DFT results

Crystal, Symmetry, Case, Theory, Remark, Result
Pca2_1 Hf0.5Zr0.5O2 (100) slab in vacuum (6 cation layers), -, "polar axis c, Hf and Zr in alternate planes, with 2 × (O added as a peroxide) on each face per 26 Å² cell", one-shot HSE06 on r2SCAN+rVV10 orbitals and geometries, not checked against measurements; the k-mesh can miss a band edge, ionisation energy EI on the P+ side 8.66 eV; E_vac − E_VBM at the negative polar surface 8.81 eV; electron affinity χ of the positively poled surface 4.02 eV; EA (negative polar face) 4.17 eV; calculated bandgap (counting any surface states) 4.64 eV
reaction CF2ClBr(g) + e⁻ → CF2Cl(g) + Br⁻(g), -, -, CCSD(T)//ωB97X-D3(BJ), not checked against measurements, thermochemical threshold at 0 K -0.52 eV
"amorphous multicomponent oxide with In, Ga and Zn cations in a mole ratio of 10:1:1", -, "O atom (bonded to 4 In; 3.37 Å from the defect) at an O vacancy (charge +2; the missing O was bonded to 3 In; nearest metals In at 2.1 Å, In at 2.3 Å, In at 2.5 Å, In at 2.9 Å and In at 3.4 Å)", HSE06 on r2SCAN geometries, "such values missed their lab check; a learned potential made the glass; the sign means little, as η is near 1", ¹⁷O QCC (C_Q) -2.41 MHz
isolated neutral N–Sc diatomic system, -, "lowest electronic state found, head-on collision, by centre-of-mass energy", scalar-relativistic ωB97M-V, not checked against measurements, distance of closest approach at 1 eV 1.256 Å; distance of closest approach at 3 eV 1.203 Å; distance of closest approach at 10 eV 1.084 Å; distance of closest approach at 30 eV 0.925 Å; distance of closest approach at 100 eV 0.729 Å; distance of closest approach at 1000 eV 0.3416 Å
SiClI3(a) → SiI3(a) + Cl(a) on the Si-terminated (10-12) face of TaSi2, -, -, r2SCAN+rVV10//rev-vdW-DF2, not checked against measurements, reaction energy for separately adsorbed reactants and products -1.43 eV
"amorphous multicomponent oxide with In, Ga and Zn cations in a mole ratio of 1:3:6", -, "In atom (bonded to 6 O; 2.63 Å from the defect) at interstitial H (charge +1; as a hydroxyl; nearest metals Zn at 2.5 Å, Zn at 2.5 Å, Zn at 2.5 Å, In at 2.6 Å and Zn at 3.1 Å)", r²SCAN, "not checked against measurements; a learned potential made the glass; without the cell's charged background, about 0.2 eV higher per unit of positive charge; with the core hole its sign may differ", initial-state In 1s core-level binding energy shift relative to the In average in the defect-free film 0.29 eV; change in the atom's initial-state In 1s binding energy on introducing the defect 0.29 eV
zincblende GaAs, #216, "N in an interstitial position, charge -1", GGA-PBEsol, "from a small supercell, whose images affect the defect strongly; rough, as it relaxed to another structure than r2SCAN's; that move may be an artifact of one k-point; rough, as its distortion may be an artifact of one k-point", on-site force constant of N along the softest direction 1.7 eV/Å²; on-site IFC of N (intermediate axis) 18.1 eV/Å²; on-site force constant of N along the stiffest direction 27.2 eV/Å²
amorphous InGaZnO4, -, "O atom (bonded to 1 In, 1 Ga and 2 Zn; to 1 Ga and 3 Zn without the defect; 2.18 Å from the defect) at an O vacancy (charge +2; the missing O was bonded to 2 In, 1 Ga and 1 Zn; nearest metals In at 2.3 Å, In at 2.3 Å, Zn at 2.5 Å, Ga at 2.9 Å and Ga at 3.2 Å)", LAK on r2SCAN geometries, such values missed their lab check; a learned potential made the glass, ¹⁷O QCC (C_Q) 2.47 MHz
gas-phase reaction Ru(hfac)2(CO)2 + H2 → RuH(hfac)(CO)2 + Hhfac, -, hfac: hexafluoroacetylacetonato, PBE0-D3(BJ)//ωB97M-V, not checked against measurements; oxidative addition wasn't searched, single-step enthalpy barrier at 298 K from separated reactants 64.0 kJ/mol
reaction O2* → 2 O* on Ir(111) precovered with 1.2 (MeCp) per nm², -, 1.61 nm² cell, rev-vdW-DF2, -, length of the breaking O-O bond at the TS 1.68 Å; magnitude of the TS imaginary frequency with the slab atoms held fixed 376 1/cm; Bader charge on the adsorbate in the transition state (net) -0.94 e; E_ZPE(TS) − E_ZPE(IS) -0.03 eV
gaseous SiMe2(NMe2)2, -, name: bis(dimethylamino)dimethylsilane, binary-encounter-Bethe (BEB) theory on Hartree-Fock orbitals with an ωB97M-V threshold, not checked against measurements, total EI cross section (8 eV) 0.00438 Å²; total EI cross section (10 eV) 0.468 Å²; total EI cross section (12 eV) 1.12 Å²; total EI cross section (15 eV) 2.84 Å²; total EI cross section (20 eV) 8.09 Å²; total EI cross section (30 eV) 16.1 Å²
amorphous InZnO_x (In/Zn = 1/2), -, "H atom (of a hydroxyl; nearest O at 1.005 and 1.59 Å; its O has In at 2.24 Å (which has 6 O), In at 2.26 Å (6 O), In at 2.28 Å (3 O)) at interstitial H (charge -1; as a hydroxyl; nearest metals In at 2.6 Å, Zn at 2.7 Å, In at 2.8 Å, Zn at 2.8 Å and Zn at 2.9 Å)", LAK on r2SCAN geometries, "such values missed their lab check, which had only other elements; a learned potential made the glass; metals trap two of the electrons, and in HSE06 such forms are almost never as stable as charge +1; includes a lasting rearrangement of the glass", ²H NMR quadrupolar coupling parameter C_Q 0.183 MHz; asymmetry parameter of the nuclear quadrupole interaction 0.03
electron-attachment-induced fragmentation of vapor-phase CF2Cl2 into CFCl2⁻ and neutral F, -, -, r2SCAN-D4//ωB97X-D3(BJ), not checked against measurements, thermochemical threshold at 0 K 2.82 eV
a free-standing (001) film of 6 cation layers cut from polar orthorhombic (Pca21) HfO2, -, "polar axis c, 1×2 cell, with 1 × (F⁻ added on the positive face and O replaced by F on the negative face) per 52 Å² cell", r2SCAN+rVV10, not checked against measurements, cation layer 1–2 spacing (numbering from the +P face) 2.472 Å; cation layer 2–3 spacing (numbering from the +P face) 2.562 Å; cation layer 3–4 spacing (numbering from the +P face) 2.534 Å; cation layer 4–5 spacing (numbering from the +P face) 2.556 Å; cation layer 5–6 spacing (numbering from the +P face) 2.534 Å
gas-phase release of a singly charged chlorine cation from AlFCl⁺ to form AlF, -, -, ωB97M-V//ωB97X-D3(BJ), not checked against measurements, ΔE of dissociation at 0 K 7.59 eV
clean W(110) surface, -, "reaction PhPO3H2 → C6H6O3P* + H* (by O-H scission; PhPO3H2 = phenylphosphonic acid), 1.13 nm² cell", RPBE//r2SCAN+rVV10, not checked against measurements, "reaction energy before product desorption, relative to the separated reactants, with the surface annealed -3.17 eV"
gaseous YF2, -, name: yttrium difluoride, ωB97M-V without VV10//ωB97X-D3(BJ), not checked against measurements, static electronic polarizability (αxx + αyy + αzz)/3 14.4 Å^3
β-Si3N4, -, "substitutional P on the Si site, charge +1, no free-carrier scattering, 1e20 defects/cm³", PBEsol (partly with r2SCAN force constants) + T-matrix and Boltzmann transport, the same calculation in r2SCAN missed its lab check on dopants that give free carriers; this method makes the pure crystal's conductivity far too high, average phonon-defect scattering rate at 2 THz due to the mass difference only 0.0017 ns⁻¹; average phonon-defect scattering rate at 3 THz due to the mass difference only 0.011 ns⁻¹; average phonon-defect scattering rate at 4 THz due to the mass difference only 0.026 ns⁻¹; average phonon-defect scattering rate at 6 THz due to the mass difference only 0.21 ns⁻¹; average phonon-defect scattering rate at 8 THz due to the mass difference only 0.62 ns⁻¹; average phonon-defect scattering rate at 12 THz due to the mass difference only 0.85 ns⁻¹
isolated neutral B–Na diatomic system, -, "lowest electronic state found, spin-unrestricted", scalar-relativistic r2SCAN, -, 2M_S at R = 1.2 Å 2; 2M_S at R = 1.3 Å 2; 2M_S at R = 1.4 Å 2; 2M_S at R = 1.5 Å 2; 2M_S at R = 1.6 Å 2; 2M_S at R = 1.8 Å 2
zincblende Si0.5Ge0.5, -, "complex of a Si monovacancy and substitutional B on the Si site, an ordered alloy, charge 0, spin 1/2, about Cs symmetry, nucleus: Si with 4 Ge at 2.41 Å, 6.1 Å from the atom with the most spin", HSE, the isotropic part lacks core polarization, isotropic part of the ²⁹Si hyperfine tensor -10.0 MHz; anisotropic ²⁹Si hyperfine constant b (A∥ = a + 2b) -1.81 MHz
Tl5Sr3, #63, "r2SCAN structure, axes b < a < c", HSE, -, average carrier speed at the Fermi level 5.29 ×10⁵ m/s
"H2O on the hydroxylated (111) surface of cubic bixbyite Y2O3, 3.1 bridging OH nm⁻²", -, "coverage 0.52 per nm², intact", RPA@PBEsol//r2SCAN+rVV10, "not checked against measurements; at best metastable, as a reacted form is lower in r2SCAN+rVV10; a bond of the surface opens", "E_slab+ads − E_slab − E_ads,free -0.92 eV"
gas-phase ligand exchange Al(CH3CH(CH3)O)(CH3)2 + Zn(C2H5)2 → Al(C2H5)(CH3)2 + Zn(CH3CH(CH3)O)(C2H5), -, -, ωB97X-D3(BJ), -, reacting Al-O bond length in reactant 1 1.70 Å; first-reactant Mayer bond order for the Al–O bond that undergoes reaction 1.14; first reactant's Hirshfeld charge on aluminum 0.61 e; length of the zinc–carbon bond that reacts in the second reactant 1.96 Å; Zn–C Mayer bond order in the second reactant (reacting bond) 0.97; Hirshfeld (stockholder) charge of zinc in the second reactant 0.48 e
Al(N(CH3)2)Cl2 adspecies on the Al-terminated (100) surface of RuAl, -, -, detailed balance with unit sticking on optB88-vdW//rev-vdW-DF2, the same calculation in rev-vdW-DF2 missed its lab check on binding energies, "desorption rate constant at 200 °C, log10(k/s⁻¹) -12.0; desorption rate constant at 300 °C, log10(k/s⁻¹) -6.7; desorption rate constant at 400 °C, log10(k/s⁻¹) -2.9"